Computed values

According to r2SCAN, Ag$_3$PTe$_4$ [Pmn2$_1$, No. 31] has a G of 13 GPa and a Young's modulus (Y) of 36 GPa.

According to r²SCAN+rVV10, Sr$_3$Al$_2$O$_6$ (tristrontium aluminate) [P2$_1$/c, No. 14] has a G of 26 GPa and a Young's modulus (Y) of 69 GPa.

According to r2SCAN, Y$_4$Ni$_2$C$_5$ [Pmm2, No. 25] has a G of 91 GPa and a Young's modulus (Y) of 224 GPa.

According to r²SCAN+rVV10, Sc$_3$CuO [Pm-3m, No. 221] has a G of 76 GPa and a Young's modulus (Y) of 187 GPa.